DFT results

Q: What does DFT-HSE06 give for the Sc-Cu pair (Sc_Hf–Cu_i) in monoclinic hafnia (P21/c, monoclinic) (charge -1, spin 1/2, about C1 symmetry, nucleus: O with 4 Hf at 2.09 to 2.30 Å and 1 Cu at 2.27 Å, 2.27 Å from the atom with the most spin) (remark: this charge is never the stable one)?
A: The isotropic ¹⁷O HFCC is -50.3 MHz, the anisotropic ¹⁷O hyperfine coupling constant b (A∥ = a + 2b) is -10.2 MHz, the ¹⁷O quadrupole coupling constant is 1.12 MHz, the nuclear quadrupole coupling asymmetry η is 0.25, the ∫(ρ↑ − ρ↓) dV over the atom's Voronoi cell is 0.075 electrons and the l = 0 projected spin population in the atom's PAW sphere is 0.006 electrons.

Task: estimate the r2SCAN on HSE06 geometries result for the vacancy-H pair (V_Ge–H_i) in α-quartz germania (P3121, trigonal) (charge 0, spin 1/2, about C1 symmetry, nucleus: O with 1 O at 1.45 Å and 1 Ge at 1.81 Å, part of the defect, 2.93 Å from the atom with the most spin) (remark: in a test radical the isotropic part was over 25% off the all-electron value).
Answer: isotropic ¹⁷O HFCC -0.15 MHz and anisotropic ¹⁷O hyperfine coupling constant b (A∥ = a + 2b) -0.51 MHz

Task: estimate the PBEsol on HSE06 geometries result for Ir on the Al site (Ir_Al) in alpha-aluminum oxide (charge -2, spin 1, about C3 symmetry, nucleus: O with 4 Al at 1.84 to 2.00 Å, 4.87 Å from the atom with the most spin, mean of 3 alike) (remark: this charge is never the stable one).
Answer: isotropic ¹⁷O HFCC -2.26 MHz, anisotropic ¹⁷O hyperfine coupling constant b (A∥ = a + 2b) -0.40 MHz, ¹⁷O quadrupole coupling constant 2.89 MHz and ∫(ρ↑ − ρ↓) dV over the atom's Voronoi cell 0.005 electrons

Task: estimate the DFT-HSE06 result for the C-S pair (C_O–S_O) in quartz (silicon dioxide) (P3221, trigonal) (charge +1, spin 1/2, about C1 symmetry, nucleus: O with 2 Si at 1.61 to 1.62 Å, 2.69 Å from the atom with the most spin).
Answer: isotropic ¹⁷O HFCC -5.67 MHz, anisotropic ¹⁷O hyperfine coupling constant b (A∥ = a + 2b) -4.61 MHz, ¹⁷O quadrupole coupling constant -5.03 MHz, nuclear quadrupole coupling asymmetry η 0.30, ∫(ρ↑ − ρ↓) dV over the atom's Voronoi cell 0.025 electrons and l = 0 projected spin population in the atom's PAW sphere 0.001 electrons

Task: estimate the r2SCAN on HSE06 geometries result for Ti on Hf's site next to interstitial H in HfZrO4 (Pc) (polar orthorhombic phase, Hf and Zr in alternate (001) planes, charge -3, spin 1, about C1 symmetry, nucleus: O with 2 Zr at 2.12 to 2.19 Å, 1 Ti at 2.18 Å and 1 Hf at 2.19 Å, 2.18 Å from the atom with the most spin) (remark: in a test radical the isotropic part was over 25% off the all-electron value).
Answer: isotropic ¹⁷O HFCC 0.71 MHz and anisotropic ¹⁷O hyperfine coupling constant b (A∥ = a + 2b) 0.57 MHz

Q: What does r2SCAN on HSE06 geometries give for the Hf-vacancy pair (Hf_Ga–V_Ga) in monoclinic gallium(III) oxide (charge 0, spin 1, on the Ga site with 4 O at a mean 1.84 Å and the Ga site with 4 O at a mean 1.84 Å, about C2h symmetry, nucleus: O with 4 Ga at 1.88 to 2.10 Å, 2.77 Å from the atom with the most spin, mean of 4 alike) (remark: in a test radical the isotropic part was over 25% off the all-electron value)?
A: The isotropic ¹⁷O HFCC is -2.24 MHz and the anisotropic ¹⁷O hyperfine coupling constant b (A∥ = a + 2b) is -2.75 MHz.

Task: estimate the DD-PBE0 on HSE06 geometries result for Os on the Zr site (Os_Zr) in monoclinic zirconium dioxide (P21/c, monoclinic) (charge +1, spin 3/2, about C1 symmetry, nucleus: O with 1 Os at 1.94 Å and 2 Zr at 2.23 to 2.25 Å, 1.94 Å from the atom with the most spin).
Answer: isotropic ¹⁷O HFCC -3.44 MHz, anisotropic ¹⁷O hyperfine coupling constant b (A∥ = a + 2b) 5.32 MHz, ¹⁷O quadrupole coupling constant -4.88 MHz and ∫(ρ↑ − ρ↓) dV over the atom's Voronoi cell 0.187 electrons

Q: What does DD-PBE0 on HSE06 geometries give for the Hf-vacancy pair (Hf_La–V_La) in hexagonal lanthana (charge +1, spin 1/2, about C1 symmetry, nucleus: O with 1 O at 1.33 Å and 2 La at 2.63 to 2.79 Å, part of the defect and with the most spin) (remark: a lower, rearranged state exists)?
A: The isotropic ¹⁷O HFCC is -39.4 MHz, the anisotropic ¹⁷O hyperfine coupling constant b (A∥ = a + 2b) is -96.2 MHz, the ¹⁷O quadrupole coupling constant is 16.8 MHz and the ∫(ρ↑ − ρ↓) dV over the atom's Voronoi cell is 0.561 electrons.